[r2SCAN+rVV10] clean W(110) surface, reaction [C4H9S]* + MoCp2H2 → H* + [C4H9S]MoH(C5H5)2 (MoCp2H2 = bis(cyclopentadienyl)dihydridomolybdenum) at a full inhibitor layer of butanethiol (bound by BuSH → C4H9S* + ½ H2; 6.1 per nm²), cell footprint 1.48 nm² (remark: not checked against measurements; from a constrained structure, not a true saddle): transition-state energy referenced to the reactants at infinite separation = 6.04 eV, E_a from the adsorbed state = 6.40 eV
[r2SCAN+rVV10] amorphous HfO2 with 6.7 OH per nm², reaction O-H* + Hf(NO3)4 → O-Hf(NO3)3* + HNO3 at a full inhibitor layer of aniline (bound by aniline + OH* → C6H6N* + H2O; 4.2 per nm²), 1.19 nm² cell (remark: not checked against measurements; a surface atom is drawn up, over an unknown barrier; from a constrained structure, not a true saddle; one patch of a glass that a learned potential made; the top may be a constrained point on the way into the layer): transition-state energy referenced to the reactants at infinite separation = 1.39 eV, transition-state energy difference between the inhibited and uninhibited surfaces (inhibited − uninhibited, each at its best site) = 2.96 eV
[rev-vdW-DF2//r2SCAN+rVV10] TiN (100), bare, reaction Si2Cl6 → SiCl3* + SiCl3* at a full inhibitor layer of aniline (bound by aniline → C6H6N* + ½ H2; 4.5 per nm²), cell footprint 1.78 nm² (remark: not checked against measurements; a higher saddle may lie on the way; other bonds change too; the inhibitors move aside, over an unknown barrier): transition-state energy referenced to the reactants at infinite separation = 2.72 eV, transition-state energy difference between the inhibited and uninhibited surfaces (inhibited − uninhibited, each at its best site) = 5.01 eV
[optB88-vdW//r2SCAN+rVV10] clean Ru(0001) surface, reaction Hf(NMe2)4 → C8H23HfN4* + H* (by C-H scission; Hf(NMe2)4 = tetrakis(dimethylamido)hafnium) at a full inhibitor layer of butylsilane (bound by SiH3(nBu) → SiC4H10* + H2; 6.3 per nm²), cell footprint 1.57 nm² (remark: not checked against measurements; a surface atom is drawn up, over an unknown barrier; from a constrained structure, not a true saddle; the inhibitors move aside, over an unknown barrier; the reference layer relaxed to a lower form): transition-state energy referenced to the reactants at infinite separation = 6.59 eV, E_a from the adsorbed state = 7.46 eV, transition-state energy difference between the inhibited and uninhibited surfaces (inhibited − uninhibited, each at its best site) = 9.31 eV
[r2SCAN+rVV10] bare Cu(111), reaction Ru(EtCp)2 → C14H17Ru* + H* (by C-H scission; Ru(EtCp)2 = bis(ethylcyclopentadienyl)ruthenium) at a full inhibitor layer of (dimethylamino)dimethyl(octyl)silane (bound by SiMe2(nOct)(NMe2) → SiC12H28N* + ½ H2; 1.3 per nm²), less one molecule per cell,, 1.48 nm² cell (remark: not checked against measurements): transition-state energy referenced to the reactants at infinite separation = 0.13 eV, E_a from the adsorbed state = 1.50 eV, transition-state energy difference between the inhibited and uninhibited surfaces (inhibited − uninhibited, each at its best site) = 0.18 eV, ΔE, separated reactants → adsorbed products = -1.02 eV
[HSE06-D3(BJ)//r2SCAN+rVV10] dried amorphous SiO2 surface exposing strained Si sites (free OH density 1.4 nm⁻²), reaction Ru(tmm)(CO)3 → Ru(tmm)(CO)2* + CO (Ru(tmm)(CO)3 = tricarbonyl(trimethylenemethane)ruthenium) at a full inhibitor layer of (dimethylamino)trimethylsilane (bound by SiMe3(NMe2) → SiC3H9* + C2H6N*; 0.7 per nm²), cell footprint 1.45 nm² (remark: not checked against measurements; one patch of a glass that a learned potential made; the slab has a lower form): transition-state energy referenced to the reactants at infinite separation = 0.86 eV, E_a from the adsorbed state = 1.65 eV, transition-state energy difference between the inhibited and uninhibited surfaces (inhibited − uninhibited, each at its best site) = -0.29 eV, ΔE, separated reactants → adsorbed products = 0.59 eV, overall reaction energy, separated reactants to separated products = 0.76 eV